* MgRhCuIn (space group F-43m): r²SCAN bulk modulus B<sub>0</sub> 123 GPa
* Li2MgS2 (space group R3m): r2SCANh total magnetic moment per atom 0.00 μB/atom
* K2CoTiO4 (space group I-4): r2SCAN+U maximum local magnetic moment 2.48 μB, μ_0M_s 0.00 T, energy advantage of parallel spin alignment over the best alternative arrangement -3 meV per magnetic atom
* KIO2F2 (space group Pca21): PBE0 theoretical E<sub>g</sub> (direct) 6.77 eV, theoretical band gap with SOC 6.51 eV, density 3.57 g/cm3, energy above the convex hull of competing phases -49 meV atom⁻¹
* Na<sub>2</sub>AgLaO<sub>3</sub> (space group P4/mmm): r2SCAN+rVV10 density 5.22 g/cm3, crystal binding energy relative to isolated atoms 4.62 eV atom⁻¹
* Cr<sub>3</sub>MnSi<sub>2</sub>B<sub>4</sub> (space group Pmm2): GGA-PBE density 5.81 g/cm3, energy above the convex hull of competing phases 64 meV atom⁻¹, crystal binding energy relative to isolated atoms 5.43 eV atom⁻¹, density of states at the Fermi level 0.46 per eV per atom
* CdClF (space group P2<sub>1</sub>3): BEEF-vdW ΔE<sub>f</sub> -1.75 eV atom⁻¹
* K<sub>2</sub>(N<sub>3</sub>)Br (space group P4/mbm): r²SCAN theoretical band gap 4.42 eV
* Tl<sub>2</sub>HgGeTe<sub>4</sub> (space group I-42m): r²SCAN density 7.53 g/cm3, energy above the convex hull of competing phases -5 meV atom⁻¹
* Ca2CrSbO6 (space group P-31c): r2SCAN+U ΔE<sub>f</sub> -2.60 eV atom⁻¹
* La<sub>2</sub>Hg<sub>3</sub>Ga (space group P6/mmm): r²SCAN volume 26.0 A^3/atom
* AgHg2GaSe4 (space group I-42m): HSE theoretical band gap 0.60 eV
* La<sub>2</sub>NiAlO<sub>6</sub> (space group P2<sub>1</sub>/c): r2SCAN+U (remark: the magnetic order is undecided) maximum local magnetic moment 1.47 μB, μ_0M_s 0.10 T, energy advantage of parallel spin alignment over the best alternative arrangement 0.0 meV per magnetic atom
* ScCoSn (space group I4/mmm): r²SCAN theoretical band gap 0.00 eV
* RbGdS4 (space group P4/nbm): r²SCAN ΔE<sub>f</sub> -1.41 eV atom⁻¹
* LiZrIrSn (space group F-43m), temperature: 300, doping: 20: a relaxation time of 10 fs in r2SCAN maximum n-type power factor at 300 K (τ = 10 fs) 41.8 μW/(cm K²), maximum p-type power factor at 300 K (τ = 10 fs) 34.5 μW/(cm K²)
* Ti<sub>2</sub>O<sub>3</sub> (space group C2/m): GGA-PBEsol density 4.64 g/cm3, density of states at the Fermi level 0.52 per eV per atom; vs experimental value: Ti2O3 (trigonal, R-3c): density = 4.6 g/cm³
* NaCuZrS<sub>3</sub> (space group Pnma): r²SCAN ΔE<sub>f</sub> -1.41 eV atom⁻¹
* LiNiVF<sub>7</sub> (space group C2), element: Li: r2SCAN+U avg. E<sub>bind</sub> of Li in the lattice 5.23 eV atom⁻¹, average potential vs. Li metal for complete Li removal 5.23 V, ΔV/V<sub>0</sub> on Li insertion (V<sub>0</sub> = volume of the Li-free host) -1.5 %, E<sub>hull</sub> of the fully Li-depleted phase (that phase excluded from the hull) 54 meV atom⁻¹, average voltage for full Li extraction 5.23 V
* Cr3Si-type Mo<sub>3</sub>Sn: r²SCAN shear modulus of elasticity 111 GPa, Young's modulus E 286 GPa
* CsPb<sub>2</sub>InO<sub>6</sub> (space group Cmcm): HSE theoretical E<sub>g</sub> (direct) 2.95 eV
* SrFe<sub>4</sub>Al<sub>8</sub> (space group I4/mmm): r²SCAN maximum local magnetic moment 2.24 μB, μ_0M_s 0.48 T, magnitude of the spin polarization at the Fermi level 45 %, energy advantage of parallel spin alignment over the best alternative arrangement 14.3 meV per magnetic atom
* Li<sub>6</sub>SbAs (space group I4<sub>1</sub>/amd): r2SCANh ΔE<sub>f</sub> -0.78 eV atom⁻¹
* Ca<sub>2</sub>CuOsO<sub>6</sub> (space group P2<sub>1</sub>/c): r²SCAN density 6.27 g/cm3, crystal binding energy relative to isolated atoms 5.30 eV atom⁻¹, density of states at the Fermi level 0.289 per eV per atom